Computed values

formula	system	functional	remark	IR intensity per cell with the field normal to the surface [km/mol]
α-cristobalite SiO2(101) with a single-silanol density of 4.9 nm⁻²	band of the antisymmetric Mo-Cl stretch of Cl bonded to Mo (the lower in wavenumber of 2 such; one mode per cell) at the reacting site after the step O-MoCl4* + SiH4 → O-MoHCl3* + SiH3Cl (earlier: MoCl5 binds at O-H and loses Cl as HCl), computational cell 1.6 nm² in area	r2SCAN+rVV10	not checked against measurements; noisy force constants; the product may have lower forms; less sure, as it couples to atoms that were held	0.0